## Ra3PuSe7 in Imm2
r2SCAN+rVV10 results
separation of the two highest valence bands in the VBM spin channel: 0.05 eV

## C24H24CuN6O14S2 in P-1
r2SCAN+rVV10 results
separation of the two highest valence bands in the VBM spin channel: 0.30 eV
energy spacing ΔE between the α- and β-spin valence-band tops: 0.27 eV

## TlFe2AuBr8 in P-1, triclinic
r2SCAN+U+rVV10 results
separation of the two highest valence bands in the VBM spin channel: 0.07 eV

## Ba2SnVO6 in I4/mmm
r2SCAN+U results
separation of the two highest valence bands in the VBM spin channel: 0.89 eV

## TlCrP2Se7 in C2, monoclinic
r2SCAN+rVV10 results
separation of the two highest valence bands in the VBM spin channel: 0.02 eV

## K3Ac3PaS8 in R-3m, rhombohedral
r2SCAN+rVV10 results
separation of the two highest valence bands in the VBM spin channel: 2.38 eV
energy spacing ΔE between the α- and β-spin valence-band tops: 2.40 eV

## Li3CoGa3O8 in R-3m, rhombohedral
r2SCAN+U results
separation of the two highest valence bands in the VBM spin channel: 0.00 eV

## CuMg14NiO16 in Pmmm
r2SCAN+U results
separation of the two highest valence bands in the VBM spin channel: 0.30 eV

## AgCrSnCl6 in P312
r2SCAN+U+rVV10 results
separation of the two highest valence bands in the VBM spin channel: 0.03 eV

## SrMn6O11 in Cmc21, orthorhombic
r2SCAN+U results
separation of the two highest valence bands in the VBM spin channel: 0.15 eV

## Cs3CoI5 in Pnma
r2SCAN+U+rVV10 results
separation of the two highest valence bands in the VBM spin channel: 0.00 eV

## K2CeAlSi4O12 in C2/c, monoclinic
r2SCAN+U results
separation of the two highest valence bands in the VBM spin channel: 0.00 eV

## C4H12ORe in C2/c, monoclinic
r2SCAN+rVV10 results
separation of the two highest valence bands in the VBM spin channel: 0.00 eV

## Rb3Li2PuBr9 in P-3m1, trigonal
r2SCAN+rVV10 results
separation of the two highest valence bands in the VBM spin channel: 0.00 eV

## LaRuSbO6 in P312, trigonal
r²SCAN results
separation of the two highest valence bands in the VBM spin channel: 0.65 eV

## NiAu2AlO6 in C2/c, monoclinic
r2SCAN+U results
separation of the two highest valence bands in the VBM spin channel: 0.00 eV

## NiCo(PO4)2 in P21/m, monoclinic
r2SCAN+U results
separation of the two highest valence bands in the VBM spin channel: 0.00 eV

## K2ReI4Cl2 in C2/m, monoclinic
r2SCAN+rVV10 results
separation of the two highest valence bands in the VBM spin channel: 0.12 eV

## CsCo2AsBr8 in R-3, rhombohedral
r2SCAN+U+rVV10 results
separation of the two highest valence bands in the VBM spin channel: 0.00 eV

## Mn2AlCr3S8 in R-3m
r²SCAN results
separation of the two highest valence bands in the VBM spin channel: 0.00 eV

## CaPuF6 in Fm-3m
r²SCAN results
separation of the two highest valence bands in the VBM spin channel: 0.28 eV

## CsMnSeBr6 in P1, triclinic
r2SCAN+U+rVV10 results
separation of the two highest valence bands in the VBM spin channel: 0.10 eV

## K3ZnNi2F9 in P4/mmm, tetragonal
r2SCAN+U results
separation of the two highest valence bands in the VBM spin channel: 0.33 eV

## FrCuGaF6 in Imma, orthorhombic
r²SCAN results
separation of the two highest valence bands in the VBM spin channel: 0.66 eV